Computed values

According to r²SCAN+rVV10, C4H10ClNO2 [P2_1/c] has a formation energy from the elements of -0.49 eV/atom.
At the r²SCAN+rVV10 level, Pu2Cs2Cl7 [Cmmm] shows a formation energy from the elements of -2.42 eV/atom.
At the r2SCAN level, InPt9Cr2 [P4/mmm] shows a formation energy from the elements of -0.37 eV/atom.
At the r2SCAN level, Zr3HfSi4 [Pm] shows a formation energy from the elements of -0.95 eV/atom.
At the r2SCAN level, CoFe7 [Im-3m] shows a formation energy from the elements of -0.06 eV/atom.
According to r²SCAN+rVV10, YPrTl2Se4 [P2/m] has a formation energy from the elements of -1.59 eV/atom.
At the r2SCAN level, Ag12Ga3Sn [P4/mmm] shows a formation energy from the elements of 0.03 eV/atom.
At the r2SCAN level, RbK2GdP2O8 [P-3m1] shows a formation energy from the elements of -2.78 eV/atom.
At the r2SCAN level, ZnCo3Mn [Cmcm] shows a formation energy from the elements of -0.04 eV/atom.
At the r2SCAN level, Hf2Cu3Ag [P4mm] shows a formation energy from the elements of -0.07 eV/atom.
According to r²SCAN+rVV10, Sm(HSeO3)(SeO3)·2H2O [P2_12_12_1] has a formation energy from the elements of -1.48 eV/atom.
According to r2SCAN, AlIr2Mg3 [Fd-3m] has a formation energy from the elements of -0.60 eV/atom.
At the r²SCAN+U level, Na2TlFeO4 [P2/m] shows a formation energy from the elements of -1.49 eV/atom.
At the r2SCAN level, V3Mn2Rh [P4/mmm] shows a formation energy from the elements of -0.25 eV/atom.
At the r2SCAN level, Cu8Sc3Ca [P3m1] shows a formation energy from the elements of -0.17 eV/atom.
At the r²SCAN+rVV10 level, ScBaSe2 [R-3m] shows a formation energy from the elements of -2.05 eV/atom.
At the r²SCAN+U level, IrFeY2O7 [Imma] shows a formation energy from the elements of -2.52 eV/atom.
At the r2SCAN level, Nb2YO5N [P1] shows a formation energy from the elements of -2.91 eV/atom.
At the r2SCAN level, TlSr3Li2 [P-3m1] shows a formation energy from the elements of -0.20 eV/atom.
According to r2SCAN, PdSr2Ba2 [P4/mmm] has a formation energy from the elements of -0.27 eV/atom.
At the r2SCAN level, Pd3NiTi2HfAs4 [Pm] shows a formation energy from the elements of -0.77 eV/atom.
According to r2SCAN, Au7V [Fm-3m] has a formation energy from the elements of 0.02 eV/atom.
According to r²SCAN+rVV10, Cs2SmYS4 [P2/m] has a formation energy from the elements of -2.16 eV/atom.
At the r2SCAN level, Tl2B4O5(OH)4·H2O [P-1] shows a formation energy from the elements of -1.75 eV/atom.